DFT results

BaCaHfO4 (Pnma)
functional: a calculation of effective masses (r2SCAN on HSE06's structure, without spin-orbit coupling)
separation ΔE between the top valence band and the next lower band at the hole band edge: 0.02 eV

scandium carbodiimide (R-3c)
functional: a calculation of effective masses (r2SCAN on HSE06's structure, without spin-orbit coupling)
separation ΔE between the top valence band and the next lower band at the hole band edge: 0.07 eV

Mg<sub>3</sub>BeS<sub>4</sub> (Pmn2<sub>1</sub>)
functional: a calculation of effective masses (r2SCAN on HSE06's structure, without spin-orbit coupling)
separation ΔE between the top valence band and the next lower band at the hole band edge: 0.05 eV

LiMg<sub>2</sub>AlV<sub>4</sub>O<sub>8</sub> (C222)
functional: r2SCAN+U
separation ΔE between the top valence band and the next lower band at the hole band edge: 0.26 eV
minimum energy spacing between the highest and second-highest valence bands near the band edge: 0.16 eV
abs(E<sub>v</sub>↑ − E<sub>v</sub>↓): 0.40 eV

chalcopyrite beryllium silicon nitride (I-42d)
functional: a calculation of effective masses (r2SCAN on HSE06's structure, without spin-orbit coupling)
separation ΔE between the top valence band and the next lower band at the hole band edge: 0.01 eV

Li<sub>5</sub>AlTe<sub>4</sub> (Pmmn)
functional: r2SCAN
separation ΔE between the top valence band and the next lower band at the hole band edge: 0.13 eV